{"compound": "Hf2Au", "space_group": "I4/mmm", "method": "optB88-vdW", "remark": "without LO-TO splitting", "highest Γ-point phonon frequency [cm-1]": 160}
{"compound": "ordered In0.5Al0.5N", "space_group": "P3m1, No. 156", "system": "[1-100], [0001] shear strain component = +2.4%", "method": "HSE06@PBE", "calculated VBM–CBM gap [eV]": 1.23, "expt.": "In0.5Al0.5N (alloy, wurtzite, P63mc): optical gap = 2.56 eV (film, sputtered on sapphire, degenerate n-type 10^20-10^21 cm-3, Burstein-Moss shifted)"}
{"compound": "ordered Ba0.8Ca0.2CrO3", "space_group": "P4/m, No. 83", "method": "PBE+U", "volume per atom [Å³ per atom]": 12.3}
{"compound": "AlBP2", "space_group": "P3m1, No. 156", "method": "r2SCAN meta-GGA", "harmonic average of the effective mass of holes over crystal directions [m_0]": 0.430}
{"compound": "polar orthorhombic zirconium dioxide", "system": "biaxially strained by -1.5% in the (001) plane, cell otherwise fixed", "method": "DFT (PBEsol)", "remark": "without LO-TO splitting", "highest Γ-point phonon frequency [cm-1]": 739, "expt.": "unstrained ZrO2 (monoclinic, P21/c): highest zone-centre phonon = 757 cm⁻¹ (highest Raman-active mode, Raman spectroscopy)"}
{"compound": "CdMgSSe", "space_group": "Pmm2", "method": "DFT (PBEsol)", "electron effective mass [m_0]": 0.16}
{"compound": "AlBAs2", "space_group": "R3m", "method": "PW91", "volume per atom [Å³ per atom]": 18.7}
{"compound": "ordered Cd0.5Zn0.5H2", "space_group": "Cmmm, No. 65", "method": "SevenNet-l3i5 (machine-learned potential)", "bulk modulus B [GPa]": 54}